Calculations on melilite-type Ba₂FeGe₂O₇ with r2SCAN+U yield a magnetic moment of 0.00 μ_B/atom. When VBe12 (I4/mmm) is measured, the density is 2.35 g/cm³. With r2SCAN+rVV10, we obtain for tetragonal vanadium beryllide (No. 139) a density of 2.46 g/cm³, a decomposition energy ΔE_d (compound minus competing phases) of -13 meV atom⁻¹, a cohesion energy of 4.08 eV/atom and a N(E_F) of 0.14 per eV per atom. Calculations on MgAlZrN3 (R3m) with HSE06 yield a computed bandgap energy of 2.68 eV. Calculations on monoclinic Cs₂In₃I₁₁ (No. 5) with PBE yield an atomic volume of 112.0 Å^3/atom. With G0W0@r2SCAN, we obtain for Be5(BF4)2F8 (P-4) a computed E_g,dir − E_g (G0W0, no excitonic effects) of 0.01 eV. With r2SCAN+U, we obtain for orthorhombic Cs₃FeO(PO₄) (No. 40) a computed minimum direct band gap of 1.42 eV. Calculations on rhombohedral ScRu₂Pd₂Al₃ (No. 160) with r²SCAN yield an enthalpy of formation of -0.85 eV/atom. With PBE, we obtain for cubic NaB₁₂ (No. 225) an atomic volume of 8.1 Å^3/atom.